formula & symmetry & system & method & remark & result \\
\hline
H-covered Si(110) & - & reaction SiCl2(g) + H* → SiHCl2* (insertion in a surface bond) at a surface Si atom, surface cell area 1.25 nm² & transition-state theory on r2SCAN+rVV10 & not checked against measurements & log10[k(800 °C)/s⁻¹], starting from the adsorbed state 9.6; log10[k(1000 °C)/s⁻¹], starting from the adsorbed state 10.0 \\
wurtzite BeO & P63mc & vacancy of O, in its lowest form at each charge & DD-r2SCAN & not checked against measurements & lowest eigenvalue of the elastic dipole tensor in charge state +2, with the Fermi level at the VBM (positive for lattice expansion) 5.1 eV; intermediate principal value of the elastic dipole tensor (positive = expansive) for charge state +2, Fermi level at the VBM 5.1 eV; largest elastic dipole eigenvalue at charge +2, Fermi energy at the valence-band maximum (positive if the lattice expands) 14.0 eV \\
the gas-phase dissociation SiH3(hmds) → SiH2(hmds) + H & - & hmds: bis(trimethylsilyl)amido & ωB97M-V//ωB97X-D3(BJ) & not checked against measurements & energy required to break the bond at T = 0 K 3.89 eV \\
unsupported (001) nanosheet of 6 cation layers taken from the θ polymorph of Al$_{2}$O$_{3}$ (C2/m) & - & indexed using lattice parameters 11.8, 2.9 and 5.6 Å, 2×1 simulation cell, 2 HF per 34 Å² added to each of the two surfaces & r2SCAN+rVV10 & not checked against measurements & surface stress f along the 5.81 Å cell axis (f > 0 for tension) -1.13 N/m; in-plane surface stress normal to the 5.81 Å lattice vector (positive = tensile) -0.41 N/m; magnitude of the shear component of the surface stress along the 5.81 Å axis 0.02 N/m \\
reaction Ta(NH2)(Cp)* → Ta(Cp)* + NH2* on N-terminated ε-TaN(10-11) & - & - & harmonic transition-state theory on optB88-vdW//rev-vdW-DF2 & the same calculation in rev-vdW-DF2 missed its lab check on barriers & log10 of the forward rate constant in s⁻¹ at 200 °C 8.1; log10 of the forward rate constant in s⁻¹ at 300 °C 9.0; log10 of the forward rate constant in s⁻¹ at 400 °C 9.7; base-10 logarithm of the per-site reverse rate constant in s⁻¹ at 300 °C and unit coverages 5.3 \\
Si dangling bond (back-bonded to two Ge and one O) near the HfO$_{2}$/SiO$_{2}$/Si$_{0.75}$Ge$_{0.25}$(001) interface with Si$_{0.75}$Ge$_{0.25}$ strained to Si & - & 0.4 Å into the Si0.75Ge0.25 from interface 4, the lower (001) face of Si0.75Ge0.25 against SiO2, total charge -1, reaction: Si-H → bare Si + H in a nearby bond & HISS & one path at one site in one model; the bonds that change differ from those named; the same calculation in HSE06 missed its lab check & reverse barrier 0.84 eV \\
zinc-blende BP & F-43m & Y on B's site, neutral, Y relaxed off the site, 1e20 defects/cm³ & PBEsol (partly with r2SCAN force constants) + T-matrix and Boltzmann transport & the same calculation in r2SCAN missed its lab check; from a small supercell, whose images affect the defect strongly & average phonon-defect scattering rate at 1.5 THz due to the mass difference only 0.28 ns⁻¹; average phonon-defect scattering rate at 2 THz due to the mass difference only 1.0 ns⁻¹; average phonon-defect scattering rate at 3 THz due to the mass difference only 8.9 ns⁻¹; average phonon-defect scattering rate at 4 THz due to the mass difference only 79 ns⁻¹; average phonon-defect scattering rate at 6 THz due to the mass difference only 140 ns⁻¹; average phonon-defect scattering rate at 8 THz due to the mass difference only 73 ns⁻¹ \\
the reaction CCHCHCHC* + O* → CCHCHCC* + OH* on Ru(10-15) & - & - & optB88-vdW//rev-vdW-DF2 & the same calculation in rev-vdW-DF2 missed its lab check & E$_{TS}$ − E$_{IS}$, with the reactants adsorbed separately as the initial state 1.87 eV \\
freestanding (0001)-oriented α-Ga$_{2}$O$_{3}$ (corundum structure, R$\bar{3}$c) film 6 cation layers thick & - & indexing cell 5.0 Å × 5.0 Å × 13.4 Å, H$_{2}$O uptake of 2 per 22 Å² per side & r2SCAN+rVV10 & not checked against measurements & deviation of the cation interplanar spacing d_1,2 from its bulk value (planes indexed from the surface, averaged over the two film surfaces) -8.8 %; deviation of the cation interplanar spacing d_2,3 from its bulk value (planes indexed from the surface, averaged over the two film surfaces) 2.4 %; deviation of the cation interplanar spacing d_3,4 from its bulk value (planes indexed from the surface, averaged over the two film surfaces) -0.2 % \\
CoH(PF$_{3}$)$_{4}$(ads) → Co(PF$_{3}$)$_{4}$(ads) + H(ads) on Si-terminated CoSi$_{2}$(111) & - & - & harmonic transition-state theory on RPBE//rev-vdW-DF2 & the surface itself rearranges & base-10 logarithm of the per-site reverse rate constant in s⁻¹ at 300 °C and unit coverages 9.3 \\
gas-phase dissociative electron attachment e⁻ + As(OMe)2 → As(OMe)⁻ + OCH3 & - & - & ωB97M-V//ωB97X-D3(BJ) & not checked against measurements & thermodynamic threshold (T = 0 K) 2.12 eV \\
free sheet of graphene & - & etch step O3(g) → O (on 2 C) + O2 (near the surface, with no covalent bond to it) (O3 breaking its O-O bond), surface unit cell of 1.30 nm² & RPBE//r2SCAN+rVV10 & not checked against measurements; its electronic state is in doubt & reaction barrier with respect to the adsorbed reactant 1.08 eV; saddle-point energy relative to the separated reactants 1.00 eV; reverse barrier 1.13 eV \\
NbIrSi & Pnma & r2SCAN structure, axes b < a < c & HSE06 + Boltzmann transport with a constant mean free path & the same calculation in r2SCAN missed its lab check & apparent carrier density 1/(e·abs(⟨R$_{H}$⟩)) at 295 K 1.23 ×10²² cm⁻³; μ$_{H}$(295 K) per nm of mean free path 0.989 cm2/V·s \\
gaseous PO2(OH) & - & name: hydroxodioxophosphorus & r2SCAN-D4//ωB97X-D3(BJ) & not checked against measurements & ionisation energy (vertical) 12.04 eV; adiabatic ionization energy (AIE) 11.68 eV; vertical electron affinity 0.39 eV; EA_ad 1.45 eV; vertical detachment energy of the anion 2.64 eV \\
ZrO$_{2}$:N in the monoclinic P21/c phase, N on 3.12% of the anion sublattice, compensating V_O on 1.56% of sites & - & in its most stable orientation for a coherent match to the (111) plane of the polar polymorph under 0% biaxial strain, Zr$_{32}$O$_{61}$N$_{2}$ supercell & r2SCAN+rVV10 & the monoclinic phase is strongly distorted & effective coordination number of zirconium 6.2; average bond length l$_{av}$ of Zr 2.134 Å; effective coordination number of nitrogen 3.6; average bond length l$_{av}$ of N 2.146 Å; effective coordination number of oxygen 3.2; average bond length l$_{av}$ of O 2.136 Å \\
gas-phase reaction HfI4 + Si(OH)3(Si(OH)3) → Hf(Si(OH)3)I3 + SiI(OH)3 & - & second reactant: a molecular model of an oxygen vacancy, which is an Si-Si bond; surface modeled: silica & transition-state theory with Eckart tunneling on PBE0-D3(BJ)//ωB97X-D3(BJ) & not checked against measurements; the pair has a much lower bound form, so the molecule may stay on the site instead; another of the model's groups binds in the highest saddle, which may lie too low & log10(k$_{∞}$/cm³ molecule⁻¹ s⁻¹) at 100 °C -24.7; log10(k$_{∞}$/cm³ molecule⁻¹ s⁻¹) at 200 °C -23.0; log10(k$_{∞}$/cm³ molecule⁻¹ s⁻¹) at 300 °C -21.8; log10(k$_{∞}$/cm³ molecule⁻¹ s⁻¹) at 400 °C -20.9 \\
GaN(0001) with an overlayer of Al$_{2}$O$_{3}$ & - & Al atom (bonded to 4 O at 1.74 to 1.85 Å; 2.1 Å from the defect's centre; 4.1 Å into the amorphous Al2O3 from the interface at the Ga face (0001) of GaN) at an O vacancy (charge +2; 3.6 Å into the amorphous Al2O3 from the interface at the Ga face (0001) of GaN) in a stack & HSE06 ΔSCF & atoms' shifts narrowly missed their lab check; one small model of the interface; the glass has partly ordered; includes a wider rearrangement of the stack; the frozen core made Al's shifts 12% off in test molecules & Al 2p chemical shift from the average binding energy in the bulk-like region of the amorphous Al$_{2}$O$_{3}$ in the absence of the defect 1.32 eV \\
XeF$_{2}$(ads) on surface-fluorinated monoclinic-phase HfO$_{2}$($\bar{1}$11) with 18.3 F per 100 Å² & - & molecular adsorption, coverage 0.76 nm⁻² & rev-vdW-DF2//r2SCAN+rVV10 & not checked against measurements; the surface is metastable, as it has a lower form; a bond of the surface opens & electronic adsorption energy ΔE$_{ads}$, exothermic negative -0.74 eV \\
Ag at the fcc Cu Σ13 (320)[001] symmetric tilt boundary & - & one segregated atom for every 0.69 nm² of boundary & r²SCAN & not checked against measurements & surface segregation energy from a substitutional site in bulk Cu, solute left at its as-cleaved site (negative if bound) -0.79 eV \\
amorphous InGaZnO$_{4}$ (a-InGaZnO$_{4}$) & - & O atom (bonded to 1 In, 1 Ga and 1 Zn; 2.58 Å from the defect) at an O vacancy (charge +2; the missing O was bonded to 1 Ga and 2 Zn; nearest metals Zn at 1.9 Å, Ga at 2.1 Å, Zn at 2.6 Å, Zn at 2.8 Å and Zn at 3.3 Å) & LAK on r2SCAN geometries & such values missed their lab check; a learned potential made the glass & nuclear quadrupole coupling constant C_Q of ¹⁷O 4.01 MHz \\
the gas-phase dissociative ionization e⁻ + Rh(Me-amd)2 → Rh(Me-amd) + Me-amd⁺ (rearranged) + 2 e⁻ & - & Me-amd: N,N'-dimethylacetamidinato & B2GP-PLYP-D3(BJ)//ωB97X-D3(BJ) & not checked against measurements; a ground state's spin is unsure; spin-contaminated & thermodynamic threshold (T = 0 K) 12.31 eV \\
SiO$_{2}$(101) surface (α-cristobalite) bearing 4.9 OH/nm² as single silanols & - & reaction O-SiMe3* + H2O2 → O-SiMe2(OMe)* + H2O (oxidant's insertion; following O-H* + SiMe3(NMe2) → O-SiMe3* + HNMe2; the grafted Si is bonded to one O of the surface), surface cell area 1.63 nm² & transition-state theory on ωB97M-V//r2SCAN+rVV10 & not checked against measurements & log10[k(300 °C)/s⁻¹], starting from the adsorbed state -6.3; log10[k(400 °C)/s⁻¹], starting from the adsorbed state -3.7 \\
tetragonal Mo$_{2}$B & - & at the r2SCAN equilibrium geometry & LAK + Boltzmann transport with a constant mean free path & not checked against measurements; the lattice has imaginary phonons at 295 K in one or more functionals & three-axis-averaged transverse orbital Δρ/ρ(0) at Bℓ = 100 T nm (ℓ the mean free path) 2.2 %; three-axis-averaged transverse orbital Δρ/ρ(0) at Bℓ = 1000 T nm (ℓ the mean free path) 48 %; longitudinal Lorentz-force magnetoresistance Δρ/ρ$_{0}$ (three-axis mean, B × mean free path = 100 T nm) 1.0 %; longitudinal Lorentz-force magnetoresistance Δρ/ρ$_{0}$ (three-axis mean, B × mean free path = 1000 T nm) 16 % \\
Hf$_{2}$Ni$_{2}$Sn & P4/mbm & at the r2SCAN equilibrium geometry & r2SCAN+SOC + Boltzmann transport with a constant mean free path & not checked against measurements & three-axis-averaged transverse orbital Δρ/ρ(0) at Bℓ = 100 T nm (ℓ the mean free path) 1.3 %; three-axis-averaged transverse orbital Δρ/ρ(0) at Bℓ = 1000 T nm (ℓ the mean free path) 40 %; longitudinal Lorentz-force magnetoresistance Δρ/ρ$_{0}$ (three-axis mean, B × mean free path = 100 T nm) 0.73 %; longitudinal Lorentz-force magnetoresistance Δρ/ρ$_{0}$ (three-axis mean, B × mean free path = 1000 T nm) 16 % \\